First-principles data

1. triclinic Ni4Cu7Zn (space group P-1): r2SCAN electron occupation of the 3d subshell per nickel atom 9.0, barycentre of the filled part of the Ni 3d band referenced to the Fermi energy -1.51 eV, electron occupation of the 3d subshell per copper atom 9.8, barycentre of the filled part of the Cu 3d band referenced to the Fermi energy -3.11 eV, electron occupation of the 3d subshell per zinc atom 10, barycentre of the filled part of the Zn 3d band referenced to the Fermi energy -7.71 eV
2. La2YBi2 (space group P4/mbm): r2SCAN+rVV10 electron occupation of the 6s subshell per bismuth atom 1.6, barycentre of the filled part of the Bi 6s band referenced to the Fermi energy -11.09 eV, electron occupation of the 6p subshell per bismuth atom 3.6, barycentre of the filled part of the Bi 6p band referenced to the Fermi energy -2.70 eV
3. Y2FeAuC (space group P4/mmm): r2SCAN electron occupation of the 4d subshell per yttrium atom 2.1, barycentre of the filled part of the Y 4d band referenced to the Fermi energy -2.53 eV, electron occupation of the 3d subshell per iron atom 6.7, barycentre of the filled part of the Fe 3d band referenced to the Fermi energy -2.35 eV, electron occupation of the 5d subshell per gold atom 9.6, barycentre of the filled part of the Au 5d band referenced to the Fermi energy -4.90 eV
4. U2ScB6C3 (space group P6/mmm): r2SCAN electron occupation of the 6d subshell per uranium atom 2.3, electron occupation of the 5f subshell per uranium atom 2.9, barycentre of the filled part of the U 5f band referenced to the Fermi energy -1.21 eV, electron occupation of the 3d subshell per scandium atom 1.8, barycentre of the filled part of the Sc 3d band referenced to the Fermi energy -3.24 eV, electron occupation of the 2p subshell per boron atom 2.4
5. orthorhombic Zr3FeB7 (space group Cmcm): r2SCAN electron occupation of the 4d subshell per zirconium atom 3.0, barycentre of the filled part of the Zr 4d band referenced to the Fermi energy -3.44 eV, electron occupation of the 3d subshell per iron atom 6.7, barycentre of the filled part of the Fe 3d band referenced to the Fermi energy -2.63 eV, electron occupation of the 2p subshell per boron atom 2.5, barycentre of the filled part of the B 2p band referenced to the Fermi energy -4.89 eV
6. tetragonal La2Rh4Sn3Sb (space group P-4m2): r2SCAN electron occupation of the 5p subshell per antimony atom 3.2, barycentre of the filled part of the Sb 5p band referenced to the Fermi energy -3.81 eV
7. tetragonal V3Ni4Pt (space group I4/mmm): r2SCAN electron occupation of the 3d subshell per vanadium atom 4.0, barycentre of the filled part of the V 3d band referenced to the Fermi energy -2.14 eV, electron occupation of the 3d subshell per nickel atom 8.8, barycentre of the filled part of the Ni 3d band referenced to the Fermi energy -2.27 eV, electron occupation of the 5d subshell per platinum atom 8.9, barycentre of the filled part of the Pt 5d band referenced to the Fermi energy -4.63 eV
8. CaHf2Zn9 (space group R-3m): r2SCAN electron occupation of the 5d subshell per hafnium atom 3.7, barycentre of the filled part of the Hf 5d band referenced to the Fermi energy -1.78 eV, electron occupation of the 3d subshell per zinc atom 10, barycentre of the filled part of the Zn 3d band referenced to the Fermi energy -7.53 eV
9. hexagonal TbNb6Sn6 (space group P6/mmm): r2SCAN electron occupation of the 5d subshell per terbium atom 2.3, barycentre of the filled part of the Tb 5d band referenced to the Fermi energy -1.97 eV, electron occupation of the 4d subshell per niobium atom 4.3, barycentre of the filled part of the Nb 4d band referenced to the Fermi energy -2.01 eV, electron occupation of the 5s subshell per tin atom 1.3, barycentre of the filled part of the Sn 5s band referenced to the Fermi energy -7.64 eV
10. rhombohedral Pt2Te2Se (space group R-3m): r2SCAN+rVV10 electron occupation of the 5d subshell per platinum atom 8.7, barycentre of the filled part of the Pt 5d band referenced to the Fermi energy -3.90 eV, electron occupation of the 5s subshell per tellurium atom 1.9, barycentre of the filled part of the Te 5s band referenced to the Fermi energy -11.97 eV, electron occupation of the 5p subshell per tellurium atom 4.0, barycentre of the filled part of the Te 5p band referenced to the Fermi energy -3.94 eV
11. RbSm2CuS4 (space group Cmcm): r2SCAN electron occupation of the 4p subshell per rubidium atom 6.0, centroid of the occupied Rb 4p PDOS (E_VBM = 0) -10.63 eV, electron occupation of the 5d subshell per samarium atom 1.9, electron occupation of the 3d subshell per copper atom 9.7, centroid of the occupied Cu 3d PDOS (E_VBM = 0) -1.70 eV, electron occupation of the 3p subshell per sulfur atom 4.9
12. CaLaAgS3 (space group Pnma): r2SCAN electron occupation of the 4d subshell per silver atom 9.8, centroid of the occupied Ag 4d PDOS (E_VBM = 0) -3.86 eV, electron occupation of the 5d subshell per lanthanum atom 1.8, electron occupation of the 4f subshell per lanthanum atom 0.2, centroid of the occupied La 4f PDOS (E_VBM = 0) -1.49 eV, electron occupation of the 3p subshell per sulfur atom 5.0
13. Ni5GaAl4 (space group P4/mmm): r2SCAN electron occupation of the 3d subshell per nickel atom 9.0, barycentre of the filled part of the Ni 3d band referenced to the Fermi energy -2.37 eV, electron occupation of the 4s subshell per gallium atom 1.1, barycentre of the filled part of the Ga 4s band referenced to the Fermi energy -7.91 eV, electron occupation of the 4p subshell per gallium atom 2.4, barycentre of the filled part of the Ga 4p band referenced to the Fermi energy -4.76 eV
14. rhombohedral Sc4PdInGa2 (space group R-3m): r2SCAN electron occupation of the 5p subshell per indium atom 2.4, barycentre of the filled part of the In 5p band referenced to the Fermi energy -2.91 eV, electron occupation of the 4s subshell per gallium atom 1.3, barycentre of the filled part of the Ga 4s band referenced to the Fermi energy -6.66 eV, electron occupation of the 4p subshell per gallium atom 2.6, barycentre of the filled part of the Ga 4p band referenced to the Fermi energy -2.53 eV
15. triclinic C30H32N6O2 (space group P-1): r2SCAN+rVV10 electron occupation of the 2p subshell per carbon atom 2.8, centroid of the occupied C 2p PDOS (E_VBM = 0) -5.06 eV, electron occupation of the 1s subshell per hydrogen atom 0.7, centroid of the occupied H 1s PDOS (E_VBM = 0) -5.50 eV, electron occupation of the 2p subshell per oxygen atom 4.2, centroid of the occupied O 2p PDOS (E_VBM = 0) -4.70 eV
16. NaNpSnBr6 (space group P-31c): r2SCAN+U electron occupation of the 6d subshell per neptunium atom 1.7, electron occupation of the 5f subshell per neptunium atom 4.2, centroid of the occupied Np 5f PDOS (E_VBM = 0) -0.56 eV, electron occupation of the 5s subshell per tin atom 2.0, centroid of the occupied Sn 5s PDOS (E_VBM = 0) -5.54 eV, electron occupation of the 5p subshell per tin atom 1.3
17. monoclinic Y6AsP3S2 (space group C2/m): r2SCAN electron occupation of the 4d subshell per yttrium atom 2.0, electron occupation of the 4s subshell per arsenic atom 1.5, barycentre of the filled part of the As 4s band referenced to the Fermi energy -11.14 eV, electron occupation of the 4p subshell per arsenic atom 4.0, barycentre of the filled part of the As 4p band referenced to the Fermi energy -2.98 eV, electron occupation of the 3p subshell per phosphorus atom 4.0
18. MnNi12Ga3 (space group P4/mmm): r2SCAN electron occupation of the 4p subshell per gallium atom 2.5, barycentre of the filled part of the Ga 4p band referenced to the Fermi energy -4.35 eV
19. Ti6NbIn (space group Pm-3): r2SCAN electron occupation of the 3d subshell per titanium atom 2.9, barycentre of the filled part of the Ti 3d band referenced to the Fermi energy -1.15 eV, electron occupation of the 4d subshell per niobium atom 4.5, barycentre of the filled part of the Nb 4d band referenced to the Fermi energy -1.45 eV, electron occupation of the 5s subshell per indium atom 1.2, barycentre of the filled part of the In 5s band referenced to the Fermi energy -6.38 eV
20. tetragonal Sr2Au3GaAl4 (space group P-4m2): r2SCAN electron occupation of the 3p subshell per aluminum atom 2.5, barycentre of the filled part of the Al 3p band referenced to the Fermi energy -2.96 eV
21. orthorhombic Ta5V5Si6 (space group Amm2): r2SCAN electron occupation of the 5d subshell per tantalum atom 4.2, barycentre of the filled part of the Ta 5d band referenced to the Fermi energy -2.68 eV, electron occupation of the 3d subshell per vanadium atom 4.0, barycentre of the filled part of the V 3d band referenced to the Fermi energy -2.02 eV, electron occupation of the 3p subshell per silicon atom 3.0, barycentre of the filled part of the Si 3p band referenced to the Fermi energy -4.00 eV
22. Cs3Zn2CoF9 (space group R-3m): r2SCAN+U electron occupation of the 5p subshell per cesium atom 6.0, centroid of the occupied Cs 5p PDOS (E_VBM = 0) -6.38 eV, electron occupation of the 3d subshell per zinc atom 10, centroid of the occupied Zn 3d PDOS (E_VBM = 0) -4.58 eV, electron occupation of the 3d subshell per cobalt atom 7.2, centroid of the occupied Co 3d PDOS (E_VBM = 0) -2.15 eV
23. trigonal FrRbTeF6 (space group P3): r2SCAN electron occupation of the 4p subshell per rubidium atom 6.0, centroid of the occupied Rb 4p PDOS (E_VBM = 0) -8.29 eV, electron occupation of the 5s subshell per tellurium atom 1.6, centroid of the occupied Te 5s PDOS (E_VBM = 0) -8.00 eV, electron occupation of the 5p subshell per tellurium atom 1.5, centroid of the occupied Te 5p PDOS (E_VBM = 0) -5.40 eV
24. Ag3SeF (space group P21/c): r2SCAN electron occupation of the 4d subshell per silver atom 9.8, centroid of the occupied Ag 4d PDOS (E_VBM = 0) -3.67 eV, electron occupation of the 4p subshell per selenium atom 4.7, centroid of the occupied Se 4p PDOS (E_VBM = 0) -3.02 eV, electron occupation of the 2p subshell per fluorine atom 5.7, centroid of the occupied F 2p PDOS (E_VBM = 0) -4.28 eV